Simulation summary

crystal; system; functional; remark; result
hydrogen-terminated germanium (110) with one hydrogen atom on each outermost germanium atom; -; PBEsol ΔSCF on r2SCAN+rVV10 geometries; a 3p hole stands in for the 3d one; vacuum-referenced Ge 3d5/2 XPS binding energy of the interior component at a depth of roughly 4 Å (calibrated to a single measured peak) 33.72 eV
α-cristobalite SiO2(101) slab with single (Q3) silanols at a coverage of 4.9 nm⁻²; "Ge atom (in C6H20GeHfN3O3; bonded to 3 O, and to O of the surface) of the adsorbed product of the step Ge-O-H* + Hf(NMe2)4 → Ge-O-Hf(NMe2)3* + HNMe2 (earlier: GeCl4 binds at O-H and loses Cl as HCl, then H2O replaces the grafted group's Cl with OH, releasing HCl (three times)), surface coverage 0.61 nm⁻²"; HSE06 ΔSCF on r2SCAN+rVV10 geometries; "its lab check passed, but had no case like this; a 3p hole stands in for the 3d one; the product may have lower forms"; Ge 3d5/2 core-level binding energy (CLBE, from the surface's pre-adsorption vacuum level, aligned to one measured peak) 37.41 eV